DFT results

At the r²SCAN+rVV10 level, GaN(0001), with NH2 on three in four of the top Ga atoms and NH3 on the rest, after adsorbing 3.8 HCl per nm² (1.05 nm² cell) (remark: a rebuilt layer, which a real surface needn't reach; the polar slab has an unscreened field) shows a mean Bader charge (added Cl held by hydrogen bonds alone) of -0.77 e.